Computed values

According to AM05, Al₄SrBaS₈ (space group C222, no. 21) (remark: doubtful: it includes the strain energy of another functional's geometry) has an alloy formation enthalpy from the Cccm parent compounds BaAl₂S₄ and SrAl₂S₄ of 1.783 meV atom⁻¹.